First-principles data

Compound, Space group, System, Functional, Remark, Energy of substitution [eV]
t-ZrO2, -, "Ta-on-Zr substitution (TaZr), sublattice concentration 1/8", PBE, doubtful: it includes the strain energy of another functional's geometry, 3.36
LiFe2ZnAs2, P4mm, "Cu-on-Li substitution (CuLi), sublattice concentration 1/4", r2SCAN, doubtful: it includes the strain energy of another functional's geometry, 1.24
Fe2CoMn2, I4mm, "Pd-on-Mn substitution (PdMn) (8-fold site), sublattice concentration 1/10", MACE-MPA-0 (machine-learned potential), -, 0.46
MgZnO2, R3m, "La-on-Mg substitution (LaMg) (site 1 of 2), sublattice concentration 1/8", PET-OMAD-S+D3(BJ) (machine-learned potential), -, 1.45
fluorite-type CoSi2, Fm-3m, "Ga substituting for Si, 1 in 16", LDA, doubtful: it includes the strain energy of another functional's geometry, 0.89
TiMo3CN3, P3m1, "P-on-C substitution (PC), sublattice concentration 1/4", PBE, doubtful: it includes the strain energy of another functional's geometry, 0.99
In4N3P, P-43m, "Si-on-P substitution (SiP), sublattice concentration 1/4", PET-OMat-S (machine-learned potential), -, 2.22
SnPtS2Se2, P3m1, "Cl-on-S substitution (ClS) (site 2 of 2), sublattice concentration 1/8", PBE+D3(BJ), -, -0.23
SiGe, Imm2, "In substituting for Si (site 1 of 3), 1 in 15", PBE, doubtful: it includes the strain energy of another functional's geometry, 1.01
Pt, Fm-3m, "Pd substituting for Pt, 1 in 27", r2SCAN, -, -0.12
InAlSb2, R3m, "Cd substituting for Al, 1 in 7", LDA, -, 0.55
Na2SO4-V, -, "Cd-on-Na substitution (CdNa), sublattice concentration 1/8", PET-OMat-S (machine-learned potential), -, 3.49